Simulation summary

Crystal; Space group; Method; Result
Y2Ba2O5; C2/m, #12; PET-OMAD-S (machine-learned potential); "shear modulus (Hill average) 43.10 GPa; Young's modulus (Hill average) 113.7 GPa; Poisson's ratio (Hill average) 0.319; longitudinal speed of sound in a polycrystal 5.303 km/s; transverse speed of sound in a polycrystal 2.734 km/s; elastic Debye temperature 354.2 K"
ZnYCa; I4mm, #107; SevenNet-l3i5 (machine-learned potential); "shear modulus (Hill average) 15.52 GPa; Young's modulus (Hill average) 39.77 GPa; elastic constant C11 54.94 GPa; elastic constant C12 23.63 GPa; elastic constant C13 20.41 GPa; elastic constant C33 38.82 GPa"
Ca2OPo; P4/nmm; PET-MAD-S 1.6 (machine-learned potential); "shear modulus (Hill average) 25.58 GPa; Young's modulus (Hill average) 66.31 GPa; elastic constant C11 91.88 GPa; elastic constant C12 69.15 GPa; elastic constant C13 21.14 GPa; elastic constant C33 90.26 GPa"
Rh2CuGe; P4/mmm; PET-OMat-S (machine-learned potential); "shear modulus (Hill average) 59.99 GPa; Young's modulus (Hill average) 162.6 GPa; elastic constant C11 299.1 GPa; elastic constant C12 96.84 GPa; elastic constant C13 163.1 GPa; elastic constant C33 235.0 GPa"
Ag3SbTe4; I-42m; MACE-MPA-0 (machine-learned potential); "shear modulus (Hill average) 7.69 GPa; Young's modulus (Hill average) 21.51 GPa; elastic constant C11 41.74 GPa; elastic constant C12 32.98 GPa; elastic constant C13 32.41 GPa; elastic constant C33 38.96 GPa"
Ag3HF2; P-3m1; PET-MAD-S 1.6 (machine-learned potential); "shear modulus (Hill average) 8.00 GPa; Young's modulus (Hill average) 23.22 GPa; elastic constant C11 79.92 GPa; elastic constant C12 64.14 GPa; elastic constant C13 83.88 GPa; elastic constant C33 159.0 GPa"
LuScIn2N4; P2/m; PET-OMAD-S (machine-learned potential); "shear modulus (Hill average) 107.1 GPa; Young's modulus (Hill average) 270.9 GPa; Poisson's ratio (Hill average) 0.265; longitudinal speed of sound in a polycrystal 6.252 km/s; transverse speed of sound in a polycrystal 3.537 km/s; elastic Debye temperature 507.9 K"
ZnRu3SiGe; I4/mmm, #139; MACE-MPA-0 (machine-learned potential); "shear modulus (Hill average) 89.64 GPa; Young's modulus (Hill average) 235.4 GPa; highest zone-centre vibration of the computed cell 293.0 cm⁻¹; Poisson's ratio (Hill average) 0.313; longitudinal speed of sound in a polycrystal 5.834 km/s; transverse speed of sound in a polycrystal 3.043 km/s"
YHfAu4; P4/mmm; PET-OMAD-S (machine-learned potential); "shear modulus (Hill average) 45.53 GPa; Young's modulus (Hill average) 122.6 GPa; elastic constant C11 156.6 GPa; elastic constant C12 128.4 GPa; elastic constant C13 99.99 GPa; elastic constant C33 233.7 GPa"
CaNaP; F-43m, #216; GGA-PBEsol; "shear modulus (Hill average) 24.81 GPa; Young's modulus (Hill average) 61.62 GPa; elastic constant C11 79.06 GPa; elastic constant C12 20.11 GPa; elastic constant C44 22.11 GPa"
ordered In0.4Ga0.4Al0.2P; I-4m2, #119; PET-OMAD-S (machine-learned potential); "shear modulus (Hill average) 35.83 GPa; Young's modulus (Hill average) 92.42 GPa; elastic constant C11 130.7 GPa; elastic constant C12 32.81 GPa; elastic constant C13 56.58 GPa; elastic constant C33 105.8 GPa"
HgAg2SiS2Se2; C2, #5; GGA-PBEsol; "shear modulus (Hill average) 15.47 GPa; Young's modulus (Hill average) 42.24 GPa; Poisson's ratio (Hill average) 0.366; longitudinal speed of sound in a polycrystal 3.498 km/s; transverse speed of sound in a polycrystal 1.610 km/s"
ordered Hf0.5Zr0.5AgCuAl; P-4m2, #115; PET-OMAD-S (machine-learned potential); "shear modulus (Hill average) 27.45 GPa; Young's modulus (Hill average) 76.72 GPa; elastic constant C11 173.5 GPa; elastic constant C12 84.63 GPa; elastic constant C13 115.7 GPa; elastic constant C33 142.7 GPa"
RhMoTa2; P4/mmm, #123; PET-OMat-S (machine-learned potential); "shear modulus (Hill average) 79.63 GPa; Young's modulus (Hill average) 213.6 GPa; elastic constant C11 335.6 GPa; elastic constant C12 194.5 GPa; elastic constant C13 150.4 GPa; elastic constant C33 352.2 GPa"
PbPtF6; R-3, #148; PET-MAD-S 1.6 (machine-learned potential); "shear modulus (Hill average) 7.41 GPa; Young's modulus (Hill average) 20.00 GPa; elastic constant C11 31.37 GPa; elastic constant C12 16.30 GPa; elastic constant C13 17.40 GPa; elastic constant C33 34.64 GPa"
SrMgC2O6; R-3; GGA-PBEsol; "shear modulus (Hill average) 36.41 GPa; Young's modulus (Hill average) 95.76 GPa; elastic constant C11 187.2 GPa; elastic constant C12 67.66 GPa; elastic constant C13 56.87 GPa"